[scalar-relativistic PBE0] an isolated pair of neutral Mo and Te atoms, lowest electronic state found, relative to the separate atoms (remark: not checked against measurements): potential energy of interaction with the atoms 0.35 Å apart = 8486.0 eV, potential energy of interaction with the atoms 0.4 Å apart = 5828.8 eV, potential energy of interaction with the atoms 0.45 Å apart = 4190.1 eV, potential energy of interaction with the atoms 0.5 Å apart = 3116.1 eV, potential energy of interaction with the atoms 0.6 Å apart = 1793.0 eV, potential energy of interaction with the atoms 0.7 Å apart = 1036.9 eV
[scalar-relativistic Hartree-Fock] isolated Be⁰–Se⁰ atom pair, state: lowest found, energy reference: free atoms (remark: not checked against measurements): potential energy of interaction with the atoms 1.4 Å apart = 3.627 eV, potential energy of interaction with the atoms 1.5 Å apart = 1.282 eV, potential energy of interaction with the atoms 1.6 Å apart = -0.127 eV
[scalar-relativistic Hartree-Fock] isolated Cu⁰–Y⁰ atom pair, state: lowest found, energy reference: free atoms (remark: not checked against measurements): potential energy of interaction with the atoms 0.6 Å apart = 1015.4 eV, potential energy of interaction with the atoms 0.7 Å apart = 552.1 eV, potential energy of interaction with the atoms 0.8 Å apart = 312.1 eV, potential energy of interaction with the atoms 0.9 Å apart = 185.8 eV, potential energy of interaction with the atoms 1 Å apart = 115.2 eV, potential energy of interaction with the atoms 1.1 Å apart = 73.22 eV
[scalar-relativistic LDA] an isolated pair of neutral Cr and Sn atoms, lowest electronic state found, relative to the separate atoms (remark: not checked against measurements): potential energy of interaction with the atoms 0.7 Å apart = 598.1 eV, potential energy of interaction with the atoms 0.8 Å apart = 364.6 eV, potential energy of interaction with the atoms 0.9 Å apart = 235.1 eV, potential energy of interaction with the atoms 1 Å apart = 155.5 eV, potential energy of interaction with the atoms 1.1 Å apart = 102.3 eV, potential energy of interaction with the atoms 1.2 Å apart = 67.20 eV
[scalar-relativistic MP2] isolated Cr⁰–Hf⁰ atom pair, state: lowest found, energy reference: free atoms (remark: not checked against measurements): potential energy of interaction with the atoms 0.35 Å apart = 6363.8 eV, potential energy of interaction with the atoms 0.4 Å apart = 4312.0 eV, potential energy of interaction with the atoms 0.45 Å apart = 2986.5 eV, potential energy of interaction with the atoms 0.5 Å apart = 2123.5 eV, potential energy of interaction with the atoms 0.6 Å apart = 1140.8 eV, potential energy of interaction with the atoms 0.7 Å apart = 631.1 eV
[scalar-relativistic ωB97M-V] an isolated pair of neutral H and Re atoms, lowest electronic state found, relative to the separate atoms (remark: not checked against measurements; lacks spin-orbit coupling, which matters here): potential energy of interaction with the atoms 1 Å apart = 7.525 eV, potential energy of interaction with the atoms 1.1 Å apart = 3.443 eV, potential energy of interaction with the atoms 1.2 Å apart = 0.890 eV, potential energy of interaction with the atoms 1.3 Å apart = -0.665 eV, potential energy of interaction with the atoms 1.4 Å apart = -1.556 eV
[scalar-relativistic CCSD(T)] isolated V⁰–Tc⁰ atom pair, state: lowest found, energy reference: free atoms (remark: not checked against measurements; less sure, as one determinant describes the pair poorly): potential energy of interaction with the atoms 1.2 Å apart = 28.17 eV, potential energy of interaction with the atoms 1.3 Å apart = 13.27 eV, potential energy of interaction with the atoms 1.4 Å apart = 4.623 eV, potential energy of interaction with the atoms 1.5 Å apart = -0.152 eV, potential energy of interaction with the atoms 1.6 Å apart = -2.461 eV
[scalar-relativistic Hartree-Fock] isolated K⁰–Kr⁰ atom pair, state: lowest found, energy reference: free atoms (remark: not checked against measurements): potential energy of interaction with the atoms 0.6 Å apart = 738.1 eV, potential energy of interaction with the atoms 0.7 Å apart = 465.8 eV, potential energy of interaction with the atoms 0.8 Å apart = 311.1 eV, potential energy of interaction with the atoms 0.9 Å apart = 212.1 eV, potential energy of interaction with the atoms 1 Å apart = 145.0 eV, potential energy of interaction with the atoms 1.1 Å apart = 101.2 eV
[scalar-relativistic Hartree-Fock] isolated Sr⁰–Bi⁰ atom pair, state: lowest found, energy reference: free atoms (remark: not checked against measurements): potential energy of interaction with the atoms 0.35 Å apart = 10695.4 eV, potential energy of interaction with the atoms 0.4 Å apart = 7385.2 eV, potential energy of interaction with the atoms 0.45 Å apart = 5185.1 eV, potential energy of interaction with the atoms 0.5 Å apart = 3715.0 eV, potential energy of interaction with the atoms 0.6 Å apart = 2055.3 eV, potential energy of interaction with the atoms 0.7 Å apart = 1220.5 eV
[scalar-relativistic ωB97M-V] isolated Zr⁰–Ag⁰ atom pair, state: lowest found, energy reference: free atoms (remark: not checked against measurements): potential energy of interaction with the atoms 0.3 Å apart = 11074.5 eV, potential energy of interaction with the atoms 0.35 Å apart = 7591.2 eV, potential energy of interaction with the atoms 0.4 Å apart = 5297.7 eV, potential energy of interaction with the atoms 0.45 Å apart = 3737.3 eV, potential energy of interaction with the atoms 0.5 Å apart = 2724.3 eV, potential energy of interaction with the atoms 0.6 Å apart = 1558.3 eV
[scalar-relativistic CCSD(T)] an isolated pair of neutral Al and Cl atoms, lowest electronic state found, relative to the separate atoms (remark: not checked against measurements): potential energy of interaction with the atoms 0.4 Å apart = 1082.9 eV, potential energy of interaction with the atoms 0.45 Å apart = 799.2 eV, potential energy of interaction with the atoms 0.5 Å apart = 588.6 eV, potential energy of interaction with the atoms 0.6 Å apart = 336.3 eV, potential energy of interaction with the atoms 0.7 Å apart = 206.4 eV, potential energy of interaction with the atoms 0.8 Å apart = 134.3 eV
[scalar-relativistic ωB97M-V] an isolated pair of neutral Be and Rb atoms, lowest electronic state found, relative to the separate atoms (remark: not checked against measurements): potential energy of interaction with the atoms 0.35 Å apart = 934.4 eV, potential energy of interaction with the atoms 0.4 Å apart = 676.1 eV, potential energy of interaction with the atoms 0.45 Å apart = 495.6 eV, potential energy of interaction with the atoms 0.5 Å apart = 370.3 eV, potential energy of interaction with the atoms 0.6 Å apart = 220.3 eV, potential energy of interaction with the atoms 0.7 Å apart = 141.5 eV
[scalar-relativistic MP2] isolated He⁰–Os⁰ atom pair, state: lowest found, energy reference: free atoms (remark: not checked against measurements): potential energy of interaction with the atoms 0.35 Å apart = 685.9 eV, potential energy of interaction with the atoms 0.4 Å apart = 483.7 eV, potential energy of interaction with the atoms 0.45 Å apart = 347.3 eV, potential energy of interaction with the atoms 0.5 Å apart = 253.1 eV
[scalar-relativistic CCSD(T)] isolated Br⁰–Sn⁰ atom pair, state: lowest found, energy reference: free atoms (remark: not checked against measurements): potential energy of interaction with the atoms 1.5 Å apart = 25.06 eV, potential energy of interaction with the atoms 1.6 Å apart = 15.69 eV, potential energy of interaction with the atoms 1.8 Å apart = 4.734 eV, potential energy of interaction with the atoms 2 Å apart = -0.341 eV, potential energy of interaction with the atoms 2.2 Å apart = -2.507 eV
[scalar-relativistic ωB97M-V] isolated Zr⁰–Pd⁰ atom pair, state: lowest found, energy reference: free atoms (remark: not checked against measurements): potential energy of interaction with the atoms 1.3 Å apart = 44.24 eV, potential energy of interaction with the atoms 1.4 Å apart = 26.55 eV, potential energy of interaction with the atoms 1.5 Å apart = 15.40 eV, potential energy of interaction with the atoms 1.6 Å apart = 8.405 eV, potential energy of interaction with the atoms 1.8 Å apart = 1.399 eV, potential energy of interaction with the atoms 2 Å apart = -1.135 eV
[scalar-relativistic LDA] isolated S⁰–Pt⁰ atom pair, state: lowest found, energy reference: free atoms (remark: not checked against measurements): potential energy of interaction with the atoms 0.3 Å apart = 7300.3 eV, potential energy of interaction with the atoms 0.35 Å apart = 4896.0 eV, potential energy of interaction with the atoms 0.4 Å apart = 3392.8 eV, potential energy of interaction with the atoms 0.45 Å apart = 2397.2 eV, potential energy of interaction with the atoms 0.5 Å apart = 1727.6 eV, potential energy of interaction with the atoms 0.6 Å apart = 955.9 eV
[scalar-relativistic PBE0] isolated Co⁰–Rh⁰ atom pair, state: lowest found, energy reference: free atoms (remark: not checked against measurements): potential energy of interaction with the atoms 0.3 Å apart = 7796.4 eV, potential energy of interaction with the atoms 0.35 Å apart = 5236.0 eV, potential energy of interaction with the atoms 0.4 Å apart = 3631.6 eV, potential energy of interaction with the atoms 0.45 Å apart = 2593.7 eV, potential energy of interaction with the atoms 0.5 Å apart = 1905.0 eV, potential energy of interaction with the atoms 0.6 Å apart = 1014.7 eV
[scalar-relativistic LDA] isolated Al⁰–K⁰ atom pair, state: lowest found, energy reference: free atoms (remark: not checked against measurements): potential energy of interaction with the atoms 1.5 Å apart = 11.41 eV, potential energy of interaction with the atoms 1.6 Å apart = 8.079 eV, potential energy of interaction with the atoms 1.8 Å apart = 4.157 eV, potential energy of interaction with the atoms 2 Å apart = 2.073 eV, potential energy of interaction with the atoms 2.2 Å apart = 0.878 eV, potential energy of interaction with the atoms 2.4 Å apart = 0.198 eV
[scalar-relativistic MP2] an isolated pair of neutral Na and I atoms, lowest electronic state found, relative to the separate atoms (remark: not checked against measurements; less sure, as one determinant describes the pair poorly): potential energy of interaction with the atoms 0.45 Å apart = 1522.0 eV
[scalar-relativistic Hartree-Fock] isolated Pd⁰–Os⁰ atom pair, state: lowest found, energy reference: free atoms (remark: not checked against measurements; lacks spin-orbit coupling, which matters here): potential energy of interaction with the atoms 1.1 Å apart = 153.2 eV, potential energy of interaction with the atoms 1.2 Å apart = 95.62 eV, potential energy of interaction with the atoms 1.3 Å apart = 60.46 eV, potential energy of interaction with the atoms 1.4 Å apart = 39.00 eV, potential energy of interaction with the atoms 1.5 Å apart = 25.51 eV, potential energy of interaction with the atoms 1.6 Å apart = 16.72 eV
[scalar-relativistic Hartree-Fock] isolated Ge⁰–La⁰ atom pair, state: lowest found, energy reference: free atoms (remark: not checked against measurements): potential energy of interaction with the atoms 0.3 Å apart = 10547.2 eV, potential energy of interaction with the atoms 0.35 Å apart = 7155.2 eV, potential energy of interaction with the atoms 0.4 Å apart = 4943.1 eV, potential energy of interaction with the atoms 0.45 Å apart = 3472.6 eV, potential energy of interaction with the atoms 0.5 Å apart = 2524.9 eV, potential energy of interaction with the atoms 0.6 Å apart = 1430.0 eV
[scalar-relativistic MP2] an isolated pair of neutral Be and Na atoms, lowest electronic state found, relative to the separate atoms (remark: not checked against measurements): potential energy of interaction with the atoms 0.6 Å apart = 91.88 eV, potential energy of interaction with the atoms 0.7 Å apart = 54.92 eV, potential energy of interaction with the atoms 0.8 Å apart = 34.34 eV, potential energy of interaction with the atoms 0.9 Å apart = 22.67 eV, potential energy of interaction with the atoms 1 Å apart = 15.84 eV, potential energy of interaction with the atoms 1.1 Å apart = 11.67 eV
[scalar-relativistic r2SCAN] isolated Li⁰–Tl⁰ atom pair, state: lowest found, energy reference: free atoms (remark: not checked against measurements; lacks spin-orbit coupling, which matters here): potential energy of interaction with the atoms 2.2 Å apart = -0.239 eV, potential energy of interaction with the atoms 2.4 Å apart = -0.598 eV
[scalar-relativistic r2SCAN] isolated Mn⁰–Tl⁰ atom pair, state: lowest found, energy reference: free atoms (remark: not checked against measurements): potential energy of interaction with the atoms 0.3 Å apart = 11107.9 eV, potential energy of interaction with the atoms 0.35 Å apart = 7347.2 eV, potential energy of interaction with the atoms 0.4 Å apart = 5002.5 eV, potential energy of interaction with the atoms 0.45 Å apart = 3529.9 eV, potential energy of interaction with the atoms 0.5 Å apart = 2559.7 eV, potential energy of interaction with the atoms 0.6 Å apart = 1391.5 eV